* bond-breaking step MoO2Cl2* → MoOCl2* + O* on aluminum-precovered molybdenum (110), 14.3 Al nm⁻², slab area 1.12 × 10⁻¹⁴ cm² per cell: harmonic transition-state theory on optB88-vdW//rev-vdW-DF2 (remark: the same calculation in rev-vdW-DF2 missed its lab check on clean surfaces' barriers; may be too fast, as any rise to the separated fragments isn't counted) log10 of the reactive sticking probability at 300 °C 0.0
* the reaction HCOOH* → HCOO* + H* on Ru(10-15) precovered with 1.2 dmbd per nm², 1.69 nm² cell, dmbd: 2,3-dimethylbutadiene: harmonic transition-state theory on optB88-vdW//rev-vdW-DF2 (remark: the same calculation in rev-vdW-DF2 missed its lab check on clean surfaces' barriers; any barrier to entering the layer is left out) log10(reaction probability per collision from the gas) at 300 °C, site blocking by the layer ignored 0.0